DFT results

With PET-MAD, in a cluster expansion on structures that the potential relaxed and DFT didn't, we obtain for ScRh2In (Fm-3m) (pair: In Sc) an order–disorder transition temperature from an MLIP-based cluster expansion of 1602 K, a complete disordering temperature (MLIP-based cluster expansion) of 1633 K, an antisite fraction at 1000 K from an MLIP-based cluster expansion of 1.6 % and an energy of ordering from the cluster expansion of a machine-learned force field of 48 meV per atom.
Calculations on Ta2W5Ru (P4/mmm) (pair: Ta W) with PET-MAD, in a cluster expansion on structures that the potential relaxed and DFT didn't yield an order–disorder transition temperature from an MLIP-based cluster expansion of 2388 K, an antisite fraction at 1000 K from an MLIP-based cluster expansion of 6.7 % and an energy of ordering from the cluster expansion of a machine-learned force field of 111 meV per atom.